We ran HSE06 on r2SCAN geometries on an O atom (neighbours Ga at 1.83 Å (which has 4 O), In at 2.07 Å (5 O), In at 2.27 Å (5 O); 2.6 Å from the defect) at interstitial H (charge -1; as H on metal; nearest metals In at 1.9 Å, In at 2.0 Å, In at 3.6 Å, In at 3.7 Å and In at 3.7 Å) in InGaZnO₄ (amorphous, low density, 5.53 g/cm³) (remark: such values missed their lab check; a learned potential made the glass; usually not the lowest form at this charge) and found that its oxygen-17 quadrupolar coupling C_Q is 3.83 MHz and its quadrupolar asymmetry parameter ηQ is 0.75.
We ran LAK on r2SCAN geometries on an O atom (bonded to 2 Ga and 1 Zn; 3.50 Å from the defect) at an O vacancy holding two H (charge 0; as two H on metals; the missing O was bonded to 2 Ga and 1 Zn; nearest metals Ga at 1.9 Å, Ga at 2.0 Å, Zn at 2.2 Å, Ga at 3.1 Å and Ga at 3.2 Å) in amorphous oxide with a metal composition of In:Ga:Zn = 1:3:2 (remark: such values missed their lab check; a learned potential made the glass) and found that its oxygen-17 quadrupolar coupling C_Q is 4.13 MHz.
When an O atom (bonded to 1 Ga and 3 Zn; 3.50 Å from the defect) at an O vacancy holding two H (charge +2; as one H on metal and a hydroxyl; the missing O was bonded to 2 Ga and 2 Zn; nearest metals Ga at 1.8 Å, Zn at 2.6 Å, Zn at 2.9 Å, Ga at 3.0 Å and Zn at 3.1 Å) in amorphous gallium-zinc oxide (1:1 Ga:Zn) is calculated with HSE06 on r2SCAN geometries (remark: such values missed their lab check; a learned potential made the glass), the oxygen-17 quadrupolar coupling C_Q is 2.02 MHz.
When an O atom (bonded to 3 In and 1 Zn; 2.65 Å from the defect) at an O vacancy holding two H (charge +2; as one H on metal and a hydroxyl; the missing O was bonded to 3 In and 1 Ga; nearest metals Ga at 1.8 Å, In at 2.3 Å, In at 2.5 Å, In at 2.5 Å and Ga at 3.6 Å) in amorphous In-Ga-Zn oxide (In:Ga:Zn = 2:1:2) is calculated with LAK on r2SCAN geometries (remark: such values missed their lab check; a learned potential made the glass), the oxygen-17 quadrupolar coupling C_Q is -1.49 MHz.